DFT results

tetragonal ruthenium dioxide (RuO₂) (P4₂/mnm), rutile-type, [001] uniaxial tension, all other stress components relaxed by DFT-r2SCAN (remark: past the first instability in r2SCAN) → shortest Ru–O bond length at peak stress among bonds present in the unstrained crystal 1.86 Å, max. Ru-O interatomic distance at max. stress (zero-strain neighbor list) 2.22 Å